- FePdPt in P3m1, No. 156: PBEsol (remark: not the ground state) density of states N(E) averaged over approximately EF ± 0.2 eV 0.791 states/eV per atom, average Fermi velocity 4.517 10⁵ m/s, spin polarization P close to the Fermi level -51.81 %, largest local magnetic moment (spin contribution) 2.979 μB